Computed values

formula  symmetry  case  theory  result
GdB3O6  C2/c  at 300 K  r²SCAN  κ-weighted median phonon group velocity for transport along the least conductive direction 2.0 km/s; median phonon scattering time for heat-carrying modes in the direction of poorest heat conduction 3.2 ps
Cs2RbMn2F7  I4/mmm  at 300 K  r2SCAN+U  median speed of heat-carrying phonons along the highest-κ direction 1.6 km/s; median relaxation time of heat-carrying phonons along the highest-κ direction 4.9 ps
BaGdCuTe3  Cmcm  300 K  r2SCAN+rVV10  κ-weighted median phonon group velocity for transport along the least conductive direction 1.3 km/s; median phonon scattering time for heat-carrying modes in the direction of poorest heat conduction 22 ps
K2ZnTe2  Ibam  300 K  r2SCAN+rVV10  κ-weighted median phonon group velocity for transport along the least conductive direction 1.0 km/s; median phonon scattering time for heat-carrying modes in the direction of poorest heat conduction 13 ps